Simulation summary

formula & symmetry & system & functional & remark & surface energy γ [J/m²] \\
\hline
(100) RhNb₂ surface & #140 & 6.2 Å thick film & SCAN+rVV10 & doubtful: it includes the strain energy of another functional's geometry & 2.82 \\
In2B2As3Sb & Cm & (010) surface, 3.7 Å film & r2SCAN & - & 0.32 \\
CaNi4Sb2 & I4/mcm & (100) surface, 7.6 Å film & SevenNet-l3i5 (machine-learned potential) & - & 0.86 \\
(100) AlRu₃Sc₂ surface & #65 & 4.3 Å thick film & r2SCAN & - & 2.15 \\